Computed values

Cu2BeSiS3Se [Cm] was studied in DFT-PBEsol (remark: without LO-TO splitting), where its highest optical phonon frequency at Γ equals 558 1/cm.
Within DFT-PBEsol, ordered TlCl₀.₄Br₀.₆ [C2/m] (remark: doubtful) is found to have a conduction-band effective mass of 0.30 m₀.
Ti₇In [Fm3̄m] was studied in DFT-HSE06 (remark: doubtful: it includes the strain energy of another functional's geometry), where its heat of formation equals 0.0 eV/atom.
Within DFT-PBEsol, Ni₅Cu [P4/mmm] is found to have a frequency of the lowest Γ-point optical mode (negative values denote imaginary frequencies) of 110.5 1/cm.
Hf₃Zn [P4/mmm] was studied in DFT-r2SCAN, where its frequency of the lowest Γ-point optical mode (negative values denote imaginary frequencies) equals 86.08 1/cm, its ρ_ab (phonon-limited, 300 K) equals 34.09 μΩ cm, its phonon-limited resistivity along the c axis at 300 K equals 86.90 μΩ cm, its dimensionless electron–phonon coupling λ_el-ph equals 0.583 and its conduction-electron mean free path at 300 K equals 3.095 nm.
Al₅NP₄ [Imm2] was studied in PET-MAD-S 1.6 (machine-learned potential), where its heat of formation equals -0.8 eV/atom.
In₃Ga₂AlSb₆ [P4̄m2] was studied in DFT-PBEsol, where its volume per atom equals 32 A^3/atom.
Within WC, SrSnN₂ [I4̄2d] is found to have a calculated E_gap of 1.1 eV.
Within DFT-r2SCAN, Ag2HgGeS3Te [Cm] (+1.5% biaxial strain in the (001) plane) is found to have a distance from mercury to the furthest atom in its first coordination sphere of 2.763 Å and an out-of-plane strain normal to (001) of -1.980 %.
RbAgSeTe₂ [C2/c] was studied in DFT-r2SCAN, where its mean distance between the silver site and the 2 closest atoms equals 2.802 Å.
CaPt₄Ag [F4̄3m] was studied in DFT-PBEsol, where its isotropically averaged Drude plasma energy equals 4.431 eV, its mean ρ_0 × λ over crystal directions equals 13.66 10⁻¹⁶ Ω m², its polycrystalline Poisson's ratio ν (Hill average) equals 0.311, its polycrystalline P-wave velocity equals 4.299 km s⁻¹, its polycrystalline transverse sound velocity equals 2.251 km s⁻¹ and its θ_D from elastic constants equals 288.8 K.
Within SCAN+rVV10, Y₂CN₂O₂ [P3̄m1] is found to have a volume per atom of 14 A^3/atom.
Within DFT-HSE06, Ca2PI [P-3m1] is found to have a calculated E_g (direct) of 2.185 eV.
Mg₂GeSiSb₄ [I4̄] was studied in DFT-PBEsol, where its elastic constant C13 equals 37.50 GPa, its elastic constant C33 equals 53.48 GPa, its elastic constant C44 equals 26.16 GPa, its polycrystalline Poisson's ratio ν (Hill average) equals 0.320, its polycrystalline P-wave velocity equals 4.003 km s⁻¹ and its polycrystalline transverse sound velocity equals 2.061 km s⁻¹.
InTaO₄ (indium orthotantalate) [C2/m] (+0.75% uniaxial strain along [010]) was studied in DFT-HSE06, where its calculated E_g (direct) equals 5.733 eV, its strain energy per atom equals 0.586 meV atom⁻¹ and its σ_uniaxial (tensile > 0) equals 1.754 GPa.
Within GFN1-xTB (tight binding), In₅GaN₆ [P3m1] is found to have a volume per atom of 17 A^3/atom.
LuRhF6 [R-3] was studied in DFT-PBEsol, where its heat of formation equals -2.7 eV/atom.
Sn₃Cu₂In [P6̄m2] was studied in DFT-PBEsol, where its ρλ along the c-axis equals 9.525 10⁻¹⁶ Ω m².
LiSr2AuO4 [P4/mmm] was studied in PET-OMat-S+D3(BJ) (machine-learned potential), where its shear modulus (VRH average) equals 47.62 GPa, its VRH Young's modulus equals 122.1 GPa, its elastic constant C11 equals 234.3 GPa, its elastic constant C12 equals 59.96 GPa, its elastic constant C13 equals 29.14 GPa and its elastic constant C33 equals 158.4 GPa.
Within DFT-PBEsol, SrCaSnO4 [Pmc21] is found to have a conduction-band effective mass of 0.36 m₀.
Within DFT-r2SCAN, Li₃CrMo₂O₆ [C2/m] (remark: not the ground state; doubtful) is found to have an average distance from Mo to its 6 nearest neighbors of 2.111 Å and an average distance from Cr to its 6 nearest neighbors of 2.006 Å.
Bi₄Sb₂S₃ [P3̄m1] was studied in DFT (LDA), where its conduction-band effective mass equals 0.08 m₀.
Ti3InN [Pm-3m] was studied in DFT-PBEsol, where its volume per atom equals 14 A^3/atom.
CdVAlO₄ [Imma] was studied in DFT-r2SCAN, where its volume per atom equals 11 A^3/atom.